Calculated properties

H_i near the Si3N4/GaN interface, both polar faces of GaN, 2.3 Å into the GaN from interface 1, the Ga face, (0001), of GaN against Si3N4, bonded to 1 N at charge +1, bonded to 2 Ga at charge -1 by HSE (remark: one site in one model; this method missed its lab check) → isotropic hyperfine coupling constant A_iso of the 1H nucleus with the most spin density, charge state 0 1162.3 MHz
interstitial hydrogen near the interface between amorphous Al2O3 and bixbyite In2O3(001), 2.3 Å into the bixbyite In2O3 from interface 1, bonded to 1 O at charge +1, bonded to 2 In at charge -1 by HSE (remark: one site in one model; this method missed its lab check) → isotropic hyperfine coupling constant A_iso of the 1H nucleus with the most spin density, charge state 0 1244.3 MHz
H interstitial near the o-Hf0.5Zr0.5O2(100)/a-Al2O3 interface, 3.5 Å into the amorphous Al2O3 from interface 1, bonded to 1 O at charge +1, bonded to 2 Al at charge -1 by HSE (remark: one site in one model; this method missed its lab check) → isotropic hyperfine coupling constant A_iso of the 1H nucleus with the most spin density, charge state 0 1039.5 MHz
interstitial H near the interface of SiO2 on relaxed Si0.25Ge0.75(001), 5.7 Å into the amorphous SiO2 from interface 2, bonded to 1 O at charge +1, bonded to 1 Si at charge -1 by HSE (remark: one site in one model; this method missed its lab check) → isotropic hyperfine coupling constant A_iso of the 1H nucleus with the most spin density, charge state 0 1467.8 MHz